r²SCAN gives CrY6O12 (#148) an energy above the ground-state hull of 88 meV per atom, a cohesion energy of 6.65 eV/atom and a ρ_calc of 5.17 g/cm³.
r²SCAN gives Ir4Rh5 (#139) an E_form of -0.02 eV/atom.
r²SCAN predicts that Ca2Rh5GaB2 (P4/mbm) has a first-neighbor distance r(Rh–B) of 2.19 Å, a first-neighbor distance r(Rh–Ga) of 2.67 Å and a first-neighbor distance r(Ca–B) of 2.72 Å.
r2SCAN+rVV10 gives TlOsOBr4 (C2/m) a n(O 2p) per atom summed over filled states of 4.7, a DOS-weighted average of E − E_F over occupied O 2p states of -5.63 eV, a n(Br 4p) per atom summed over filled states of 5.2 and a DOS-weighted average of E − E_F over occupied Br 4p states of -2.66 eV.